DFT results

[optB86b-vdW] Mg₄Sn₂SiGeN₈ (space group P1) (remark: doubtful: it includes the strain energy of another functional's geometry): Mg₂SnGeN₄–Mg₂SnSiN₄ mixing energy (Pc endmembers as reference) = -0.412 meV per atom